PBEsol gives trigonal VNb3C2N2 [P3m1] a bulk elastic modulus of 308 GPa.

PBEsol gives trigonal Mn2SeTe [P3m1] (on the lattice of Cd2SeTe) a bulk elastic modulus of 28 GPa.

HSE06 gives cubic LiHfPd2 [Fm-3m] a bulk elastic modulus of 122 GPa.

PET-MAD-S 1.6 (machine-learned potential) predicts that monoclinic CsSbH [C2/m] has a bulk elastic modulus of 10 GPa.

LDA gives orthorhombic NTe [Cmcm] (started as Cmcm) a bulk elastic modulus of 49 GPa.

MACE-MPA-0 (machine-learned potential) predicts that CoPdSi2 [P4mm] has a bulk elastic modulus of 154 GPa.

PET-MAD-S 1.6 (machine-learned potential) gives hexagonal Mg3Y3CuSi2 [P-62m] a bulk elastic modulus of 66 GPa.

PBEsol predicts that orthorhombic Mn2Li5Ga [Pbam] has a bulk elastic modulus of 31 GPa.

LDA gives trigonal SrCd2Bi2 [P-3m1] a bulk elastic modulus of 44 GPa.

PET-OMat-S (machine-learned potential) predicts that hexagonal ScIn3C3 [P63/mmc] has a bulk elastic modulus of 106 GPa.

PET-OMAD-S (machine-learned potential) predicts that YSc2Sb3 [I4/mmm] has a bulk elastic modulus of 67 GPa.

r²SCAN predicts that orthorhombic Mg2Cd3SSe4 [Imm2] has a bulk elastic modulus of 53 GPa.